Computed values

We ran PET-MAD-S 1.6 (machine-learned potential) on HgZn2Sn3P6 [P-4m2] (-2% biaxial strain in the (110) plane) and found that its E(ε) − E(0) is 5.891 meV atom⁻¹ and its mean in-plane stress σ∥ (positive = tensile) is -1.990 GPa.
When ScGaS3 [P3m1, trigonal] (under 1 GPa pressure) is calculated with PBE+D3(BJ) (remark: doubtful), the shortest bond length from S to its first coordination sphere is 2.218 Å.